PET-MAD-S 1.6 (machine-learned potential) predicts that Ba₂CaSnSe₂S₂ (No. 10) (remark: doubtful: the cell and its end members may not have kept one structure) has a ΔE_mix vs. P2/m Ba₂CaSnSe₄ and P2/m Ba₂CaSnS₄ of 13.13 meV/atom.
PET-MAD-S 1.6 (machine-learned potential) gives Ba2CaSnSeS3 (Pm) (remark: doubtful: the cell and its end members may not have kept one structure) a ΔE_mix vs. P2/m Ba₂CaSnSe₄ and P2/m Ba₂CaSnS₄ of 5.678 meV/atom.